Simulation summary

Q: What does PET-OMAD-S (machine-learned potential) give for stannite Cu2HgSiTe4 [I-42m]?
A: The B$_{0}$ is 54 GPa.